Simulation summary

r²SCAN predicts that Fr2PaF6 (space group P-3m1) has a saturation magnetisation μ_0M_s of 0.058 T.